Computed values

- low-density amorphous InGaZnO4 (5.24 g/cm³), O atom (neighbours Zn at 1.90 Å (which has 4 O), In at 2.02 Å (4 O), In at 2.18 Å (6 O); 2.43 Å from the defect) at interstitial H (charge 0; as H on metal; nearest metals Zn at 1.8 Å, In at 2.4 Å, Zn at 2.6 Å, In at 2.7 Å and Zn at 2.8 Å): LAK on r2SCAN geometries (remark: a learned potential made the glass; the structure isn't a minimum in HSE06; this form is never the stable one in HSE06) Fermi contact coupling A_iso of ¹⁷O -30.8 MHz, principal value of A(¹⁷O) with the smallest magnitude -1.9 MHz, intermediate-magnitude principal component of the oxygen-17 hyperfine interaction -2.2 MHz, principal ¹⁷O HFCC (largest in magnitude) -88.1 MHz